crystal, case, method, remark, work function shift relative to the uncoated surface [eV]
Co(0001) (clean surface), "ordered monolayer of the amine C4H11N (R-NH2 → RNH2*, R = butyl), packing density 5.44 molecules/nm², 2 per supercell", rev-vdW-DF2, this kind of calculation missed its lab check; such changes were mostly too negative, -3.20